According to r2SCAN meta-GGA, a fluorite-type Al2Cu(1 1 1) slab (space group Fm-3m, no. 225) (film thickness 13.2 Å) has a work function Φ of 4.27 eV.